Computed values

When the (-121) surface of ScTi9N9 (space group P-1) is calculated with the study of adsorption in HSE06+D4 (starting from r2SCAN's structures), the energy change on oxygen adsorption using the HSE06 hybrid functional with Grimme's D4 dispersion is -2.70 eV.
We ran the study of adsorption in HSE06+D4 (starting from r2SCAN+rVV10's structures) on the (001) surface of Cu3SbTe4 (space group I-42m) and found that its energy change on oxygen adsorption using the HSE06 hybrid functional with Grimme's D4 dispersion is 1.87 eV, its energy change on sulfur adsorption using the HSE06 hybrid functional with Grimme's D4 dispersion is 0.66 eV and its HSE06+D4 adsorption energy difference (O minus S) is 1.21 eV.
When a (102) slab of orthorhombic ZnSiAsP (space group I212121) (slab: large) is calculated with the study of adsorption in HSE06+D4 (starting from r2SCAN's structures), the energy change on oxygen adsorption using the HSE06 hybrid functional with Grimme's D4 dispersion is 0.09 eV, the energy change on sulfur adsorption using the HSE06 hybrid functional with Grimme's D4 dispersion is -0.52 eV and the HSE06+D4 adsorption energy difference (O minus S) is 0.61 eV.
When a (10-13) slab of trigonal Hf3Sc2N4 (space group P-3m1) is calculated with the study of adsorption in HSE06+D4 (starting from r2SCAN's structures), the energy change on oxygen adsorption using the HSE06 hybrid functional with Grimme's D4 dispersion is -3.70 eV.
We ran the study of adsorption in HSE06+D4 (starting from r2SCAN's structures) on a (010) slab of orthorhombic AgHf2N (space group Cmcm) and found that its energy change on oxygen adsorption using the HSE06 hybrid functional with Grimme's D4 dispersion is -2.23 eV, its energy change on sulfur adsorption using the HSE06 hybrid functional with Grimme's D4 dispersion is -3.25 eV and its HSE06+D4 adsorption energy difference (O minus S) is 1.015 eV.
When a (100) slab of orthorhombic Pd4CaP3 (space group Pnma) is calculated with the study of adsorption in HSE06+D4 (starting from r2SCAN's structures), the energy change on oxygen adsorption using the HSE06 hybrid functional with Grimme's D4 dispersion is -1.23 eV, the OH adsorption energy (HSE06+D4) is -0.45 eV and the HSE06+D4 adsorption energy difference ΔE_O* − ΔE_OH* is -0.78 eV.
When a (102) slab of tetragonal In4AsP3 (space group I-42m) is calculated with the study of adsorption in HSE06+D4 (starting from r2SCAN+rVV10's structures), the energy change on oxygen adsorption using the HSE06 hybrid functional with Grimme's D4 dispersion is 1.00 eV, the energy change on sulfur adsorption using the HSE06 hybrid functional with Grimme's D4 dispersion is 0.13 eV and the HSE06+D4 adsorption energy difference (O minus S) is 0.875 eV.
We ran the study of adsorption in HSE06+D4 (starting from r2SCAN's structures) on a (0001) slab of rhombohedral ThLa2B6C3 (space group R-3m) and found that its energy change on oxygen adsorption using the HSE06 hybrid functional with Grimme's D4 dispersion is -2.649 eV.